DFT results

r2SCAN on HSE06 geometries run on wurtzite AlN, Ag_Al center, charge +1, spin 3/2, about C3v symmetry, nucleus: Al with 4 N at 1.88 to 1.89 Å, 3.14 Å from the atom with the most spin, mean of 3 alike finished: quadrupole coupling eQVzz/h of ²⁷Al = 3.08 MHz, net spin on the atom (in its Voronoi cell) = 0.001 electrons